Calculated properties

crystal; space group; case; functional; γ_surf [J/m^2]
tetragonal PtMnO4; #109; (100) surface plane; r2SCAN; 1.25
triclinic Mo4TiCdCs2O16; #2; (2-10) surface plane; r2SCAN; 0.42